Computed values

Formula & Space group & Theory & Formation energy from the elements [eV/atom] \\
\hline
Na2RbRhCl6 & R3 & r²SCAN & -1.60 \\
GaRhTi & P6_3/mmc, hexagonal & PBEsol & -0.77 \\
Cs2CaCl2I2 & I4/mmm & r²SCAN & -2.29 \\
CuPd4La & Cmmm, orthorhombic & r²SCAN & -0.61 \\